First-principles data

We ran DFT-PBE on ordered Hf<sub>0.5</sub>Ti<sub>0.5</sub> (space group #12) (remark: doubtful: it includes the strain energy of another functional's geometry) and found that its alloy formation energy referenced to the P63/mmc phases of hafnium and titanium is 37.66 meV/atom.